Crystal  System  Theory  Remark  Maximum signed shift among 32 sites of the O K-edge NEXAFS onset from that of the same atom in the defect-free cell [eV]  1σ(ΔE_onset) for O K-edge absorption over 32 sites [eV]  O K-edge XANES onset energy shift with respect to the same atom in the defect-free host, averaged over the 5 sites where the absorber is bonded to 2 Ga and 1 Zn [eV]  O K-edge XANES onset energy shift with respect to the same atom in the defect-free host, averaged over the 5 sites where the absorber is bonded to 2 In and 1 Ga [eV]  O K-edge XANES onset energy shift with respect to the same atom in the defect-free host, averaged over the 4 sites where the absorber is bonded to 1 In and 2 Ga [eV]  Mean O K-edge threshold shift with respect to the defect-free structure at the same site, 7 sites bonded to 1 In, 1 Ga and 1 Zn [eV]
amorphous InGaZnO4 of low density (5.53 g/cm³)  O atom (of those within 4 Å) whose 1s level changes most at an O vacancy (charge 0)  r2SCAN with a full core hole  such values missed their lab check; a learned potential made the glass; some sites may ionize in a larger cell; some sites include a lasting rearrangement of the glass  0.66  0.38  -0.29  -0.20  -0.38  -0.35